DFT results

## AlGaAs2(110)/RuGa interface
r²SCAN with HSE06 band edges results
remark: this method failed its lab check
n-SBH: 0.96 eV
p-SBH: 0.78 eV

## amorphous Ca0.7Sc0.3O1.15 on 4H-SiC
r²SCAN with hybrid band edges results
remark: a learned potential made the glass; this method failed a lab check: barrier for electrons
CBO (Ca0.7Sc0.3O1.15 relative to 4H-SiC): -0.74 eV

## Co2FeAl(100) [Fm-3m]/SrBi2Ta2O9(100) [Cmc2_1] stack
r²SCAN+rVV10 with HSE06 band edges results
remark: this method failed a lab check: a barrier's change between two metals on one substrate
n-SBH: 1.22 eV
p-SBH: 2.51 eV

## SiTe2(10-10) [P-3m1]/ZnTe(110) [F-43m] stack
r²SCAN+rVV10 with HSE06 band edges results
remark: this method failed a lab check: a barrier's change between two metals on one substrate
n-SBH: 1.62 eV
p-SBH: 0.41 eV